First-principles data

r²SCAN run on TiNbRe₂ in Fm-3m finished: spin polarisation of the current, negative for the minority spin = 0.0 %, lowest plasma frequency of any direction = 6.77 eV, highest plasma frequency of any direction = 6.77 eV, resistivity times mean free path = 8.5 10⁻¹⁶ Ω m², resistivity times mean free path, along the best axis = 8.5 10⁻¹⁶ Ω m², resistivity times mean free path, along the worst axis = 8.5 10⁻¹⁶ Ω m²
r²SCAN+rVV10 run on NaPF₆ (sodium hexafluorophosphate) in P6₃ finished: static permittivity = 3.2
a calculation of effective masses (r²SCAN on HSE06's structure, without spin-orbit coupling) run on delafossite AgAlO2 in R-3m finished: hole mass in the lightest direction = 1.31 mₑ, hole mass in the heaviest direction = 1.51 mₑ, holes' distance to the next band at their edge = 1.61 eV, electrons' least distance to the next band, among the states near their edge = 4.74 eV, holes' least distance to the next band, among the states near their edge = 1.37 eV, distance from the electrons' edge to the other spin's = 0.00 eV
r²SCAN run on LuInGa₂O₆ in P-1 finished: mean electron mass = 0.30 m_e
r²SCAN+rVV10 run on Cs₂ScInBr₆ in Fm-3m finished: density = 4.04 g/cm³, energy above competing phases = 39 meV/atom, cohesive energy = 3.51 eV/atom
strained cells' levels (r²SCAN, without spin-orbit coupling) run on Rb₂PtSe₂ in Immm, temperature: 300, bands: hse06, carriers: holes, doping: 19 finished: holes' deformation potential = 1.1 eV
r²SCAN run on Pd₂ZrIn in Fm-3m finished: mean ε2 of the transitions between bands from 800 to 2500 nm = 31.3, mean absorption of a small sphere in water from 700 to 1350 nm = 8.9 μm² per μm³, mean absorption of a small sphere in water from 400 to 700 nm = 15.4 μm² per μm³
r²SCAN+D4 run on BiAl₂Te₂ in P-3m1, temperature: 300 finished: lattice thermal conductivity in r2SCAN with dispersion forces at 300 K in the best direction = 6.2 W/(m K), lattice thermal conductivity in its worst direction at 300 K by the Boltzmann equation in r2SCAN = 0.25 W/(m K), ratio of the lattice thermal conductivity in r2SCAN with dispersion forces at 300 K in the best direction to that in the worst = 24.8, mean lattice thermal conductivity with one isotope of each element at 300 K by the Boltzmann equation in r2SCAN = 4.46 W/(m K), mean width of the phonons, as a share of their frequency, at 300 K by the Boltzmann equation in r2SCAN = 1.1 %, free path beyond which half of the heat is carried at 300 K by the Boltzmann equation in r2SCAN = 27.2 nm
G0W0@r²SCAN run on tetragonal SiS2 in I-42d, start: r²SCAN finished: least direct gap by G0W0 from r2SCAN = 4.79 eV, excess of the least direct gap over the band gap by G0W0 from r2SCAN = 0.12 eV
r²SCAN run on Al₂WO₆ in P-31m finished: electronic permittivity = 4.84, lowest optical vibration at Γ = 263 cm⁻¹, highest vibration at Γ, with the longitudinal shift = 879 cm⁻¹
phonons alone in PBEsol, at 300 K run on BaAg₂GeAs in I4mm finished: mean free path of electrons at 300 K = 10.5 nm
r²SCAN run on HfMoNi₆ in P-6m2 finished: density = 10.80 g/cm³, energy above competing phases = 40 meV/atom, cohesive energy = 5.23 eV/atom, states at Fermi level = 0.62 per eV per atom